When HfScZnAl3 [#160] is calculated with RPA@r2SCAN, the energy of mixing from Sc2ZnAl3 and Hf2ZnAl3 in the R-3m structure is 19.04 meV/atom.